{"compound": "rutile tin(IV) oxide", "system": "substitutional C impurity at the O site, total magnetic moment 1 μB for q = +5 and 0 μB for q = +4, metastable configuration at q = +5", "method": "HISS", "remark": "it has rearranged away from the named sites; one charge is never the lowest (negative U); the same atoms are lower as another defect; a lower electronic state was found; an unsure charge correction; such values missed their lab check", "PL FWHM (0 K, electron capture, initial charge +5) [eV]": 0.41}
{"compound": "beta-trisilicon tetranitride", "space_group": "P6_3/m, hexagonal", "system": "substitutional Tc impurity at the Si site, total magnetic moment 0 μB for q = -3 and 1 μB for q = -4, metastable configuration at q = -4", "method": "HSE06", "remark": "one charge is never the lowest (negative U); an unsure charge correction; such values missed their lab check", "PL band width W(0 K) for hole capture by the -4 state [eV]": 0.53}
{"compound": "monoclinic gallium sesquioxide", "system": "substitutional Pd impurity at the Ga site, gallium site having 6 oxygen neighbours, mean distance 2.00 Å, excess of spin-up over spin-down worth 0 μB at charge +1 and 1 μB at charge 0", "method": "HSE06", "remark": "the host also self-traps holes; such values missed their lab check", "PL band width W(0 K) for hole capture by the 0 state [eV]": 0.57}
{"compound": "cubic scandium sesquioxide", "system": "substitutional N impurity at the O site, spin-polarized, total moment 1 μB at charge state +2 and 0 μB at charge state +1", "method": "DD-r²SCAN", "remark": "such values missed their lab check", "PL FWHM (0 K, electron capture, initial charge +2) [eV]": 0.67, "PL band width W(0 K) for hole capture by the +1 state [eV]": 0.68}
{"compound": "periclase (magnesium monoxide)", "system": "substitutional Ag impurity at the Mg site, spin-polarized, total moment 2 μB at charge state +1 and 1 μB at charge state 0", "method": "HSE06", "remark": "such values missed their lab check", "PL FWHM (0 K, electron capture, initial charge +1) [eV]": 0.70}
{"compound": "ordered Hf0.5Zr0.5O2", "space_group": "Pc, monoclinic", "system": "pair made of H in an interstitial position and a substitutional Y impurity at the Zr site, total magnetic moment 1 μB for q = +1 and 0 μB for q = 0, metastable configuration at q = 0", "method": "HISS", "remark": "the same atoms are lower as another defect; such values missed their lab check", "PL FWHM (0 K, electron capture, initial charge +1) [eV]": 0.56}
{"compound": "wurtzite zinc monoxide", "system": "substitutional Ir impurity at the Zn site, spin-polarized, total moment 0 μB at charge state +3 and 1 μB at charge state +2", "method": "HSE06", "remark": "such values missed their lab check", "PL FWHM (0 K, electron capture, initial charge +3) [eV]": 0.46}
{"compound": "hexagonal La2O3", "space_group": "P-3m1", "system": "Ge on La's site, net spin 1 μB at charge 0 and 0 μB at charge -1, in a metastable form at charge 0", "method": "DD-r²SCAN", "remark": "one charge is never the lowest (negative U); such values missed their lab check", "PL FWHM (0 K, electron capture, initial charge 0) [eV]": 0.55}
{"compound": "monoclinic ZrO2", "space_group": "P21/c", "system": "interstitial C, net spin 0 μB at charge +2 and 1 μB at charge +1", "method": "DD-r²SCAN", "remark": "one charge is never the lowest (negative U); such values missed their lab check", "PL FWHM (0 K, electron capture, initial charge +2) [eV]": 0.52}
{"compound": "diamond cubic elemental silicon", "space_group": "Fd-3m, cubic", "system": "pair made of a substitutional Ge atom and a substitutional Au atom, total magnetic moment 3 μB for q = 0 and 2 μB for q = -1, metastable configuration at q = -1", "method": "HSE06", "remark": "the spin is unsure; the pair isn't bound at some charges; such values missed their lab check", "PL FWHM (0 K, electron capture, initial charge 0) [eV]": 0.10, "PL band width W(0 K) for hole capture by the -1 state [eV]": 0.11}
{"compound": "C", "space_group": "Fd-3m", "system": "Cl on C's site, net spin 2 μB at charge +1 and 3 μB at charge 0", "method": "HISS", "remark": "the spin is unsure; such values missed their lab check", "PL FWHM (0 K, electron capture, initial charge +1) [eV]": 0.53, "PL band width W(0 K) for hole capture by the 0 state [eV]": 0.48}
{"compound": "α-quartz SiO2", "space_group": "P3221", "system": "vacancy of O next to a vacancy of O, net spin 1 μB at charge +1 and 0 μB at charge 0, in a metastable form at charge +1", "method": "DD-r²SCAN", "remark": "one charge is never the lowest (negative U); such values missed their lab check", "PL FWHM (0 K, electron capture, initial charge +1) [eV]": 0.87, "PL band width W(0 K) for hole capture by the 0 state [eV]": 0.75}